At the RPBE level, the Σ11(332)[1-10] STGB in bcc W (remark: the same calculation in r2SCAN missed its lab check) shows an interfacial energy of the grain boundary of 2.279 J m⁻².
According to PBEsol, the Σ13(320) symmetric tilt grain boundary about the [001] axis in fcc rhodium (remark: the same calculation in r2SCAN missed its lab check) has an interfacial energy of the grain boundary of 1.682 J m⁻².
According to RPBE, the asymmetric 61.9° grain boundary (1 -5 5)/(-7 -1 1) (Σ17) in CsCl-type RhAl (remark: not checked against measurements) has a specific grain boundary energy of 1.51 J m⁻².
At the r²SCAN level, the asymmetric 41.0° grain boundary (1 -11 7)/(3 -3 1) (Σ57) in fcc Ir (remark: not checked against measurements) shows a specific grain boundary energy of 1.79 J m⁻².
According to PBEsol, the Σ77 (645)[11-2] symmetric tilt grain boundary in fcc Al (remark: the same calculation in r2SCAN missed its lab check) has an interfacial energy of the grain boundary of 0.495 J m⁻².